a-SiO$_{2}$ (4.1 OH/nm²), etch step (*O)2SiF2 + SF4(g) → (*O)SiF3 + *OSF3 (SF4 breaking the Si-O back bond; once the site has reacted with 1 HF), site: Si, initial bonds: F 1.57 Å, F 1.58 Å, O 1.59 Å, O 1.61 Å, bond broken: 1.61 Å, cell area: 1.45 nm² by rev-vdW-DF2//r²SCAN+rVV10 (remark: r2SCAN+rVV10 missed its lab check on barriers; a higher saddle may lie on the way; a lower path may exist; one patch of a glass that a learned potential made; one site of one small amorphous model; the surface is metastable, as it has a lower form) => activation barrier relative to the adsorbed reactants 0.64 eV, transition-state energy relative to the separated reactants 0.07 eV, reverse barrier 0.39 eV